First-principles data

A neutral ruthenium vacancy (next to 6 Ru and 8 Ta) in Ta₃Ru₄Cu [Pmmm, No. 47] (32-atom supercell, elemental reference states) was studied in hybrid DFT (HSE06) (remark: doubtful: it includes the strain energy of another functional's geometry), where its E_f equals 2.48 eV.
The (11-20) surface of Ir2Co5 [R-3m] (6.5 Å film) was studied in DFT (PBEsol), where its average distance from each atom to its closest neighbor equals 2.381 Å, its film thickness t from the outermost nuclear positions equals 5.089 Å and its shortest interatomic distance d_min equals 2.311 Å.